DFT results

DFT-r2SCAN gives Co1 Li1 Sb1 Sc1 [F-43m] a total magnetic moment per atom of 0.00 Bohr magnetons per atom.

r2SCAN+U predicts that O3 Ti1 Zr1 [P-1] has a total magnetic moment per atom of 0.00 Bohr magnetons per atom.

DFT-r2SCAN gives Be3 Mo1 N4 Zn1 [R3m] a total magnetic moment per atom of 0.00 Bohr magnetons per atom.

DFT-r2SCAN predicts that Ga2 Sn3 Sr1 [Pmn21] has a total magnetic moment per atom of 0.00 Bohr magnetons per atom.

DFT-HSE06 predicts that Na1 S2 Y1 [R-3m] has a total magnetic moment per atom of 0.00 Bohr magnetons per atom.

r2SCAN+rVV10 predicts that Li1 S6 Sc2 Zn3 [P3m1] has a total magnetic moment per atom of 0.00 Bohr magnetons per atom.

DFT-r2SCAN predicts that Ga1 Sr1 Te4 Y1 [Pnma] has a total magnetic moment per atom of 0.00 Bohr magnetons per atom.

r2SCAN+U+rVV10 gives Cs3MnBr5 [I4/mcm] (remark: the magnetic order is undecided) a total magnetic moment per atom of 0.56 Bohr magnetons per atom.

DFT-r2SCAN predicts that N5 Nb1 Sr1 Zr2 [P-1] has a total magnetic moment per atom of 0.00 Bohr magnetons per atom.

DFT-r2SCAN predicts that Fe3 O6 Sr2 Te1 [I-42m] has a total magnetic moment per atom of 0.00 Bohr magnetons per atom.

r2SCAN+rVV10 gives Bi2 Fe1 Te5 Zn1 [P2/m] a total magnetic moment per atom of 0.00 Bohr magnetons per atom.

DFT-r2SCAN predicts that Ge1 O6 Ru1 Si1 [P21] has a total magnetic moment per atom of 0.00 Bohr magnetons per atom.

DFT-r2SCAN gives N8 Ti7 W1 [Fm-3m] a total magnetic moment per atom of 0.00 Bohr magnetons per atom.

DFT-r2SCAN predicts that B2 K3 Nb2 O12 Os1 [Amm2] has a total magnetic moment per atom of 0.00 Bohr magnetons per atom.

DFT-r2SCAN gives Cs1 H6 Ir1 Mn1 [P312] a total magnetic moment per atom of 0.00 Bohr magnetons per atom.

DFT-HSE06 predicts that O7 Os2 Y2 [Fd-3m] (remark: the magnetic order is undecided) has a total magnetic moment per atom of 0.00 Bohr magnetons per atom.

DFT-r2SCAN predicts that Hg1 O1 Rb1 [I4/mmm] has a total magnetic moment per atom of 0.00 Bohr magnetons per atom.

r2SCAN+rVV10 gives Ag2 Hg1 Sn1 Te4 [I-42m] a total magnetic moment per atom of 0.00 Bohr magnetons per atom.

DFT-r2SCAN predicts that Mo1 Nb2 O6 [P-421m] has a total magnetic moment per atom of 0.00 Bohr magnetons per atom.

DFT-r2SCAN predicts that YMnScAlO6 [P31m] (remark: the magnetic order is undecided) has a total magnetic moment per atom of 0.13 Bohr magnetons per atom.

DFT-r2SCAN predicts that Mg2 O5 Y2 [P-1] has a total magnetic moment per atom of 0.00 Bohr magnetons per atom.

DFT-r2SCAN predicts that Ge2 Lu1 Mn2 [I4/mmm] has a total magnetic moment per atom of 0.00 Bohr magnetons per atom.

DFT-r2SCAN predicts that Fe2Co2B [P21/m] (remark: the magnetic order is undecided) has a total magnetic moment per atom of 1.60 Bohr magnetons per atom.

DFT-r2SCAN gives Mg3 N12 W7 [R-3] a total magnetic moment per atom of 0.00 Bohr magnetons per atom.

DFT-r2SCAN gives C-type Y2O3 a total magnetic moment per atom of 0.00 Bohr magnetons per atom.

r2SCAN+rVV10 gives Y2GaP3 [Pmn21] a total magnetic moment per atom of 0.00 Bohr magnetons per atom.

r2SCAN+U predicts that Mn1 O3 Po1 [Pnma] has a total magnetic moment per atom of 0.00 Bohr magnetons per atom.

r2SCAN+U gives O6 Ti1 V1 Zr1 [P21/c] a total magnetic moment per atom of 0.00 Bohr magnetons per atom.

DFT-r2SCAN predicts that Cd1 Hf2 O6 Sr1 [Pmn21] has a total magnetic moment per atom of 0.00 Bohr magnetons per atom.

DFT-r2SCAN gives B4 Cr1 V4 [I4/mmm] a total magnetic moment per atom of 0.00 Bohr magnetons per atom.

r2SCAN+rVV10 predicts that Bi2 La1 Na3 Se6 [C2/m] has a total magnetic moment per atom of 0.00 Bohr magnetons per atom.

r2SCAN+rVV10 gives Ga2 Pd1 Se4 [I-42d] a total magnetic moment per atom of 0.00 Bohr magnetons per atom.